Computed values

Q: What does HSE06 ΔSCF on r²SCAN geometries give for Al replacing Si neighboring O replacing C in 4H-SiC (P6_3mc) (4H polytype, charge -1, on the Si site with 4 C at 1.88 to 1.89 Å and the C site with 4 Si at 1.88 to 1.90 Å, atom: Al with 1 O at 1.91 Å and 3 C at 1.97 to 2.02 Å, part of the defect) (remark: such values missed their lab check, which had only other elements)?
A: The Al 2p core-level shift with respect to Al_Si in the -1 charge state is 0.74 eV.

Task: estimate the HSE06 ΔSCF on r²SCAN geometries result for Al replacing Zr neighboring Y replacing Hf in HfZrO4 (Pc) (polar orthorhombic phase, Hf and Zr in alternate (001) planes, charge 0, atom: Al with 6 O at 1.84 to 2.08 Å, part of the defect) (remark: such values missed their lab check, which had only other elements).
Answer: Al 2p core-level shift with respect to Al_Hf in the -1 charge state 0.16 eV